DFT results

Calculations on hafnium replacing zirconium (site 2 of 2) in ordered Zr0.75Ti0.25N (space group #166) (1 in 12) with vdW-DF-cx yield a mean density of states in a window of roughly ±0.4 eV centred on E_F of 0.350 states/eV per atom.

Calculations on hexagonal GeO2(0001) (5.7 Å film) with SCAN (remark: doubtful: it includes the strain energy of another functional's geometry) yield a surface energy σ of 1.92 J/m².